Calculated properties

PBE0 predicts that bromoform (CHBr₃) in #173 (at 8 GPa) has a calculated energy gap of 5.15 eV.